{"formula": "I-42d MgGeP2(001) on P21/c Ca3WO6(001)", "xc": "r²SCAN+rVV10 with HSE06 band edges", "hole barrier from the film into the substrate [eV]": 3.43, "electron barrier from the substrate into the film [eV]": 0.891}
{"formula": "F-43m BP(110) on P213 RuSi(100), fit 2", "xc": "r²SCAN+rVV10 with HSE06 band edges", "hole barrier from the film into the substrate [eV]": -0.386, "electron barrier from the substrate into the film [eV]": 0.868}
{"formula": "Fm-3m CaO(100) on P213 RuSi(100)", "xc": "r²SCAN+rVV10 with HSE06 band edges", "hole barrier from the film into the substrate [eV]": -1.95, "electron barrier from the substrate into the film [eV]": 2.67}
{"formula": "R-3m SnSb2Te4(0001) on P-3m1 Rb2PtC2(10-10)", "xc": "r²SCAN+rVV10 with HSE06 band edges", "hole barrier from the film into the substrate [eV]": -0.256, "electron barrier from the substrate into the film [eV]": -1.53}
{"formula": "R-3m SnSb2Te4(0001) on P-3m1 La2O3(0001)", "xc": "r²SCAN+rVV10 with HSE06 band edges", "hole barrier from the film into the substrate [eV]": 1.45, "electron barrier from the substrate into the film [eV]": -3.60}
{"formula": "HfZrO4 (001) [P2_1] [ferroelectric hafnia (100)] grown on Ca2Si (001) [Pnma], coincidence cell 2", "xc": "r²SCAN+rVV10 with HSE06 band edges", "hole barrier from the film into the substrate [eV]": -4.74, "electron barrier from the substrate into the film [eV]": 0.300}
{"formula": "GeO2 (101) [P4_2/mnm] grown on MgTiO3 (0001) [R-3]", "xc": "r²SCAN+rVV10 with HSE06 band edges", "hole barrier from the film into the substrate [eV]": -2.23, "electron barrier from the substrate into the film [eV]": -3.74}
{"formula": "P63mc GaN(11-20) on Cmc21 Ca3Ti2O7(110), fit 3", "xc": "r²SCAN+rVV10 with HSE06 band edges", "hole barrier from the film into the substrate [eV]": 1.35, "electron barrier from the substrate into the film [eV]": 0.520}
{"formula": "CsHgF3 (110) [Pm-3m] grown on SnO2 (100) [P4_2/mnm]", "xc": "r²SCAN+rVV10 with HSE06 band edges", "hole barrier from the film into the substrate [eV]": 0.786, "electron barrier from the substrate into the film [eV]": 0.264}
{"formula": "Amm2 BaTiO3(100) on Cmc21 Cs2Se3(010)", "xc": "r²SCAN+rVV10 with HSE06 band edges", "hole barrier from the film into the substrate [eV]": -2.01, "electron barrier from the substrate into the film [eV]": -0.132}
{"formula": "P21/m Bi2In4S9(001) on I-42d CuInSe2(110)", "xc": "r²SCAN+rVV10 with HSE06 band edges", "hole barrier from the film into the substrate [eV]": -0.905, "electron barrier from the substrate into the film [eV]": 0.658}
{"formula": "AlF3 (10-14) [R-3c] grown on CuRhO2 (10-14) [R-3m]", "xc": "r²SCAN+rVV10 with HSE06 band edges", "hole barrier from the film into the substrate [eV]": -5.02, "electron barrier from the substrate into the film [eV]": 3.43}